When an O atom (bonded to 1 Ga and 2 Zn; 2.59 Å from the defect) at an O vacancy holding one H (charge -1; as H on metal; the missing O was bonded to 1 In and 2 Ga; nearest metals Ga at 1.7 Å, In at 1.8 Å, Ga at 2.1 Å, Ga at 3.0 Å and Ga at 3.5 Å) in amorphous indium gallium zinc oxide with an atomic ratio of In:Ga:Zn = 2:3:1 is calculated with r2SCAN (remark: not checked against measurements; a learned potential made the glass; the structure isn't a minimum in HSE06; metals trap two of the electrons, and in HSE06 such forms are almost never as stable as charge +1; includes a lasting rearrangement of the glass; without the cell's charged background, about 0.2 eV higher per unit of positive charge; with the core hole its sign may differ), the ΔE_B(O 1s, initial state) with respect to the pristine-film O average is -0.70 eV and the initial-state O 1s core-level binding energy shift relative to the same atom in the defect-free structure is 0.12 eV.

When an O atom (bonded to 2 In and 2 Ga; to 2 In and 1 Ga without the defect; 3.34 Å from the defect) at interstitial H (charge +1; as a hydroxyl; nearest metals Ga at 2.4 Å, Ga at 2.6 Å, In at 2.8 Å, In at 3.1 Å and Zn at 3.3 Å) in low-density non-crystalline InGaZnO₄ (mass density 5.24 g/cm³) is calculated with r2SCAN (remark: not checked against measurements; a learned potential made the glass; includes a lasting rearrangement of the glass; without the cell's charged background, about 0.2 eV higher per unit of positive charge; with the core hole its sign may differ), the ΔE_B(O 1s, initial state) with respect to the pristine-film O average is 0.67 eV and the initial-state O 1s core-level binding energy shift relative to the same atom in the defect-free structure is 0.74 eV.

When an O atom (bonded to 1 In, 2 Ga and 1 Zn; 3.03 Å from the defect) at interstitial H (charge +1; as a hydroxyl; nearest metals Zn at 2.4 Å, Ga at 2.4 Å, In at 2.6 Å, In at 2.6 Å and In at 2.7 Å) in amorphous In-Ga-Zn oxide (In:Ga:Zn = 1:2:1) is calculated with r2SCAN (remark: not checked against measurements; a learned potential made the glass; without the cell's charged background, about 0.2 eV higher per unit of positive charge; with the core hole its sign may differ), the ΔE_B(O 1s, initial state) with respect to the pristine-film O average is 0.90 eV and the initial-state O 1s core-level binding energy shift relative to the same atom in the defect-free structure is 0.29 eV.

When an O atom (bonded to 3 Ga; 3.29 Å from the defect) at interstitial H (charge +1; as a hydroxyl; nearest metals Zn at 2.4 Å, Zn at 2.4 Å, Zn at 2.4 Å, Ga at 2.6 Å and Zn at 2.8 Å) in amorphous Ga-Zn oxide (Ga:Zn = 1:2) is calculated with r2SCAN (remark: not checked against measurements; a learned potential made the glass; includes a lasting rearrangement of the glass; without the cell's charged background, about 0.2 eV higher per unit of positive charge; with the core hole its sign may differ), the ΔE_B(O 1s, initial state) with respect to the pristine-film O average is 0.22 eV and the initial-state O 1s core-level binding energy shift relative to the same atom in the defect-free structure is 0.08 eV.

We ran r2SCAN on an O atom (bonded to 3 Ga; 3.48 Å from the defect) at interstitial H (charge -1; as H on metal; nearest metals Ga at 1.5 Å, Ga at 2.2 Å, Ga at 2.7 Å, Ga at 2.8 Å and Ga at 2.9 Å) in am-Ga₂O₃ (remark: not checked against measurements; a learned potential made the glass; usually not the lowest form at this charge; without the cell's charged background, about 0.2 eV higher per unit of positive charge; with the core hole its sign may differ) and found that its ΔE_B(O 1s, initial state) with respect to the pristine-film O average is -0.33 eV and its initial-state O 1s core-level binding energy shift relative to the same atom in the defect-free structure is -0.31 eV.

When an O atom (bonded to 2 Ga and 1 Zn; 3.51 Å from the defect) at interstitial H (charge +1; as a hydroxyl; nearest metals Zn at 2.3 Å, Ga at 2.4 Å, Ga at 2.9 Å, Zn at 3.0 Å and Ga at 3.1 Å) in amorphous Ga-Zn-O with Ga:Zn = 2:1 is calculated with r2SCAN (remark: not checked against measurements; a learned potential made the glass; includes a lasting rearrangement of the glass; without the cell's charged background, about 0.2 eV higher per unit of positive charge; with the core hole its sign may differ), the ΔE_B(O 1s, initial state) with respect to the pristine-film O average is 0.11 eV and the initial-state O 1s core-level binding energy shift relative to the same atom in the defect-free structure is -0.06 eV.

When an O atom (bonded to 2 In and 2 Zn; 3.76 Å from the defect) at interstitial H (charge -1; as a hydroxyl; nearest metals Zn at 2.3 Å, Zn at 2.3 Å, Zn at 2.6 Å, In at 2.6 Å and In at 2.6 Å) in amorphous In-Zn-O with In:Zn = 1:5 is calculated with r2SCAN (remark: not checked against measurements; a learned potential made the glass; metals trap two of the electrons, and in HSE06 such forms are almost never as stable as charge +1; without the cell's charged background, about 0.2 eV higher per unit of positive charge; with the core hole its sign may differ), the ΔE_B(O 1s, initial state) with respect to the pristine-film O average is 0.29 eV and the initial-state O 1s core-level binding energy shift relative to the same atom in the defect-free structure is 0.50 eV.

When an O atom (bonded to 2 In and 2 Ga; 2.65 Å from the defect) at an O vacancy (charge 0; the missing O was bonded to 3 In and 1 Ga; nearest metals Ga at 1.5 Å, In at 2.0 Å, In at 2.4 Å, In at 2.5 Å and Ga at 3.5 Å) in amorphous In-Ga-O with In:Ga = 1:1 is calculated with r2SCAN (remark: not checked against measurements; a learned potential made the glass; with the core hole its sign may differ), the ΔE_B(O 1s, initial state) with respect to the pristine-film O average is -0.07 eV and the initial-state O 1s core-level binding energy shift relative to the same atom in the defect-free structure is -0.18 eV.

When an O atom (bonded to 2 Ga and 2 Zn; 2.67 Å from the defect) at an O vacancy holding one H (charge -1; as H on metal; the missing O was bonded to 1 Ga and 3 Zn; nearest metals Ga at 1.6 Å, Zn at 1.7 Å, Zn at 2.1 Å, Zn at 2.2 Å and Zn at 3.0 Å) in amorphous Ga-Zn oxide (Ga:Zn = 1:5) is calculated with r2SCAN (remark: not checked against measurements; a learned potential made the glass; it may ionize in a larger cell; metals trap two of the electrons, and in HSE06 such forms are almost never as stable as charge +1; without the cell's charged background, about 0.2 eV higher per unit of positive charge; with the core hole its sign may differ), the ΔE_B(O 1s, initial state) with respect to the pristine-film O average is 0.65 eV and the initial-state O 1s core-level binding energy shift relative to the same atom in the defect-free structure is -0.12 eV.

We ran r2SCAN on an O atom (bonded to 2 In and 2 Zn; 2.97 Å from the defect) at an O vacancy (charge 0; the missing O was bonded to 1 In, 1 Ga and 1 Zn; nearest metals Ga at 1.7 Å, Zn at 1.7 Å, In at 2.2 Å, In at 3.0 Å and Zn at 3.3 Å) in amorphous indium gallium zinc oxide with an atomic ratio of In:Ga:Zn = 2:1:3 (remark: not checked against measurements; a learned potential made the glass; with the core hole its sign may differ) and found that its ΔE_B(O 1s, initial state) with respect to the pristine-film O average is 0.24 eV and its initial-state O 1s core-level binding energy shift relative to the same atom in the defect-free structure is 0.08 eV.

When an O atom (bonded to 2 Ga and 1 Zn; 3.04 Å from the defect) at an O vacancy (charge 0; the missing O was bonded to 1 Ga and 2 Zn; nearest metals Ga at 1.5 Å, Zn at 1.6 Å, Zn at 1.8 Å, Zn at 2.9 Å and Zn at 3.8 Å) in amorphous Ga-Zn oxide (Ga:Zn = 1:1) is calculated with r2SCAN (remark: not checked against measurements; a learned potential made the glass; with the core hole its sign may differ), the ΔE_B(O 1s, initial state) with respect to the pristine-film O average is -0.24 eV and the initial-state O 1s core-level binding energy shift relative to the same atom in the defect-free structure is -0.19 eV.

When an O atom (neighbours Zn at 1.94 Å (which has 4 O), Zn at 1.94 Å (4 O), In at 2.14 Å (6 O); 3.61 Å from the defect) at an O vacancy (charge 0; the missing O was bonded to 1 In and 3 Zn; nearest metals In at 1.8 Å, Zn at 1.9 Å, Zn at 2.1 Å, Zn at 2.7 Å and Zn at 3.7 Å) in amorphous indium gallium zinc oxide with an atomic ratio of In:Ga:Zn = 5:1:6 is calculated with r2SCAN (remark: not checked against measurements; a learned potential made the glass; with the core hole its sign may differ), the ΔE_B(O 1s, initial state) with respect to the pristine-film O average is -0.03 eV and the initial-state O 1s core-level binding energy shift relative to the same atom in the defect-free structure is -0.50 eV.

When an O atom (bonded to 1 In, 1 Ga and 1 Zn; to 3 In and 1 Ga without the defect; 2.33 Å from the defect) at an O vacancy with one H 4.1 Å away (charge -1; as H on metal; the missing O was bonded to 3 In and 1 Ga; the metals nearest to the vacant site are In at 1.6 Å, In at 1.7 Å, In at 2.5 Å, In at 3.3 Å and In at 3.4 Å) in amorphous In-Ga-Zn oxide (In:Ga:Zn = 4:1:1) is calculated with r2SCAN (remark: not checked against measurements; a learned potential made the glass; it may ionize in a larger cell; metals trap two of the electrons, and in HSE06 such forms are almost never as stable as charge +1; without the cell's charged background, about 0.2 eV higher per unit of positive charge; with the core hole its sign may differ), the ΔE_B(O 1s, initial state) with respect to the pristine-film O average is -0.89 eV and the initial-state O 1s core-level binding energy shift relative to the same atom in the defect-free structure is -0.86 eV.

When an O atom (bonded to 1 In and 3 Ga; 2.68 Å from the defect) at an O vacancy holding two H (charge 0; as two H on metals; the missing O was bonded to 1 In and 2 Ga; nearest metals Ga at 2.0 Å, Ga at 2.1 Å, In at 2.4 Å, In at 2.9 Å and Ga at 3.6 Å) in amorphous In-Ga oxide (In:Ga = 2:1) is calculated with r2SCAN (remark: not checked against measurements; a learned potential made the glass; with the core hole its sign may differ), the ΔE_B(O 1s, initial state) with respect to the pristine-film O average is 0.75 eV and the initial-state O 1s core-level binding energy shift relative to the same atom in the defect-free structure is 0.02 eV.

When an O atom (bonded to 1 In and 2 Zn; 3.16 Å from the defect) at an O vacancy holding one H (charge +1; as H on metal; the missing O was bonded to 3 In and 1 Zn; nearest metals In at 2.0 Å, Zn at 2.2 Å, In at 2.2 Å, In at 2.7 Å and Zn at 3.3 Å) in amorphous In-Zn-O with In:Zn = 2:1 is calculated with r2SCAN (remark: not checked against measurements; a learned potential made the glass; without the cell's charged background, about 0.2 eV higher per unit of positive charge; with the core hole its sign may differ), the ΔE_B(O 1s, initial state) with respect to the pristine-film O average is -0.16 eV and the initial-state O 1s core-level binding energy shift relative to the same atom in the defect-free structure is 0.09 eV.

We ran r2SCAN on an O atom (bonded to 1 In and 2 Ga; 3.64 Å from the defect) (the lower in shift of 2 such) at interstitial H (charge -1; as a hydroxyl; nearest metals Ga at 2.2 Å, In at 2.6 Å, Ga at 2.8 Å, Ga at 2.8 Å and Ga at 3.1 Å) in amorphous In-Ga oxide (In:Ga = 1:5) (remark: not checked against measurements; a learned potential made the glass; metals trap two of the electrons, and in HSE06 such forms are almost never as stable as charge +1; includes a lasting rearrangement of the glass; without the cell's charged background, about 0.2 eV higher per unit of positive charge; with the core hole its sign may differ) and found that its ΔE_B(O 1s, initial state) with respect to the pristine-film O average is -0.27 eV and its initial-state O 1s core-level binding energy shift relative to the same atom in the defect-free structure is 0.16 eV.